Pd₄RhFe₄ (space group I4/mmm, #139)
functional: PET-OMat-S (machine-learned potential)
frequency of the lowest Γ-point optical mode (negative values denote imaginary frequencies): 89.14 cm^-1

Ni₄Co₃Mo (space group I4/mmm, #139)
functional: EAM (force field)
frequency of the lowest Γ-point optical mode (negative values denote imaginary frequencies): 136.6 cm^-1

ordered In₀.₅Ga₀.₅Sb (space group I4̄2d, #122)
functional: PET-MAD-S 1.6+D3(BJ) (machine-learned potential)
frequency of the lowest Γ-point optical mode (negative values denote imaginary frequencies): 48.47 cm^-1

MnYGe (space group P4/nmm, #129)
functional: r2SCAN
remark: doubtful
frequency of the lowest Γ-point optical mode (negative values denote imaginary frequencies): 109.6 cm^-1

BaIr2In5 (space group Immm)
functional: PBEsol
frequency of the lowest Γ-point optical mode (negative values denote imaginary frequencies): 42.98 cm^-1

TiAg4 (space group I4/m)
functional: EAM (force field)
frequency of the lowest Γ-point optical mode (negative values denote imaginary frequencies): 105.2 cm^-1

Cu₈Ag (space group R3̄, #148)
functional: PET-MAD-S 1.6 (machine-learned potential)
frequency of the lowest Γ-point optical mode (negative values denote imaginary frequencies): 87.81 cm^-1

Ag₂Au₃ (space group P4/m, #83)
functional: PET-OMAD-S (machine-learned potential)
frequency of the lowest Γ-point optical mode (negative values denote imaginary frequencies): 70.17 cm^-1

Rh7Co2 (space group P-31m)
functional: SevenNet-l3i5 (machine-learned potential)
remark: not the ground state
frequency of the lowest Γ-point optical mode (negative values denote imaginary frequencies): 69.83 cm^-1

ordered Hf₀.₅Zr₂.₅In₂ (space group P4/mmm, #123)
functional: PBEsol
frequency of the lowest Γ-point optical mode (negative values denote imaginary frequencies): 42.61 cm^-1

Ag₅SF₄ (space group I4/m, #87)
functional: SevenNet-0 (machine-learned potential)
frequency of the lowest Γ-point optical mode (negative values denote imaginary frequencies): -28.36 cm^-1

ordered InAs₀.₂Sb₀.₈ (space group Imm2, #44)
functional: PET-OMat-S+D3(BJ) (machine-learned potential)
frequency of the lowest Γ-point optical mode (negative values denote imaginary frequencies): 26.74 cm^-1

barium metaniobate (space group Pbam, #55)
functional: MACE-MPA-0+D3(BJ) (machine-learned potential)
frequency of the lowest Γ-point optical mode (negative values denote imaginary frequencies): 20.87 cm^-1

Sn₂ZnBeAs₄ (space group I4̄, #82)
functional: PET-MAD-S 1.6 (machine-learned potential)
frequency of the lowest Γ-point optical mode (negative values denote imaginary frequencies): 80.36 cm^-1

RhFe₂Zr₃ (space group P4/mmm, #123)
functional: SevenNet-l3i5 (machine-learned potential)
frequency of the lowest Γ-point optical mode (negative values denote imaginary frequencies): 50.19 cm^-1

ScBr₂I (space group C2/m, #12)
functional: rVV10
frequency of the lowest Γ-point optical mode (negative values denote imaginary frequencies): 41.78 cm^-1

Ga₂PtRhCa (space group P4/nmm, #129)
functional: PBEsol
frequency of the lowest Γ-point optical mode (negative values denote imaginary frequencies): 44.64 cm^-1

Ni₂SnSe₃ (space group P3̄m1, #164)
functional: MACE-MPA-0 (machine-learned potential)
frequency of the lowest Γ-point optical mode (negative values denote imaginary frequencies): 61.51 cm^-1

RhSrO₆At (space group P312, #149)
functional: PET-MAD-S 1.6 (machine-learned potential)
frequency of the lowest Γ-point optical mode (negative values denote imaginary frequencies): 101.6 cm^-1

In₂GeSTe₂ (space group P3m1, #156)
functional: PET-OMAD-S (machine-learned potential)
frequency of the lowest Γ-point optical mode (negative values denote imaginary frequencies): 60.36 cm^-1

Ca2V2O7 (space group C2/m)
functional: MACE-MPA-0 (machine-learned potential)
frequency of the lowest Γ-point optical mode (negative values denote imaginary frequencies): 102.7 cm^-1

AlAg₂Pd₂ (space group I4/mmm, #139)
functional: EAM (force field)
remark: doubtful: it relaxed to a cell whose proportions differ from the given one's by over 8%
frequency of the lowest Γ-point optical mode (negative values denote imaginary frequencies): 63.83 cm^-1

Pd₂PtFe₃ (space group Pmmm, #47)
functional: EAM (force field)
frequency of the lowest Γ-point optical mode (negative values denote imaginary frequencies): 64.19 cm^-1

Cd5S3SeTe (space group Imm2)
functional: PBEsol
frequency of the lowest Γ-point optical mode (negative values denote imaginary frequencies): 29.31 cm^-1

SnCs₂Cl₂At₂ (space group I4/mmm, #139)
functional: PET-MAD-S 1.6 (machine-learned potential)
frequency of the lowest Γ-point optical mode (negative values denote imaginary frequencies): -42.18 cm^-1

Cu₂Pd₅Ti (space group I4/mmm, #139)
functional: PBEsol
frequency of the lowest Γ-point optical mode (negative values denote imaginary frequencies): 119.4 cm^-1

Y₆AsSb₅ (space group C2/m, #12)
functional: PBEsol
frequency of the lowest Γ-point optical mode (negative values denote imaginary frequencies): 69.08 cm^-1

MgAgCu (space group P4/nmm)
functional: PBEsol
frequency of the lowest Γ-point optical mode (negative values denote imaginary frequencies): 82.45 cm^-1

Al₃PdY₃Si₂ (space group P6̄2m, #189)
functional: PET-OMat-S (machine-learned potential)
frequency of the lowest Γ-point optical mode (negative values denote imaginary frequencies): 116.2 cm^-1

ordered PbS₀.₂₅Se₀.₅Te₀.₂₅ (space group P4/mmm, #123)
functional: PBEsol
frequency of the lowest Γ-point optical mode (negative values denote imaginary frequencies): -42.98 cm^-1

SnInAg (space group R3m, #160)
functional: MACE-MPA-0 (machine-learned potential)
frequency of the lowest Γ-point optical mode (negative values denote imaginary frequencies): 42.37 cm^-1

CaKSbI₆ (space group P312, #149)
functional: MACE-MPA-0+D3(BJ) (machine-learned potential)
frequency of the lowest Γ-point optical mode (negative values denote imaginary frequencies): 15.72 cm^-1